First-principles data

Q: What does PBE give for tetragonal hafnium silicate(110) surface (No. 141) (film 9.3 angstroms in thickness) (remark: doubtful: it includes the strain energy of another functional's geometry)?
A: The γ_surf is 1.17 J/m^2.

Q: What does r2SCAN give for tetragonal In₃P₂As(100) surface (No. 139) (film 7.8 angstroms in thickness)?
A: The γ_surf is 0.59 J/m^2.